First-principles data

* Ruddlesden–Popper Ti3Sr4O10, (110)-plane biaxial strain: +1.6%: HSE computed min. direct gap 3.578 eV